When a surface Al atom (bonded to 6 Ni and 4 Al, and to F of the adsorbate; 0.1 Å above the adsorbate-free surface's top heavy atom) beside reacted WF6 (split into F5W (on Al and Ni) and F (on Al)) on pristine NiAl (110) facet (surface coverage 1.08 nm⁻²) is calculated with r2SCAN+rVV10 (remark: other products may be lower), the minimum bond distance r_min(Al–Ni) is 2.46 Å, the distance from Al to its farthest bonded Ni neighbor is 2.62 Å, the minimum Al–Al bond length is 2.82 Å, the longest Al–Al bond length is 2.99 Å and the interatomic distance of the Al-F bond (substrate to adsorbate) is 1.82 Å.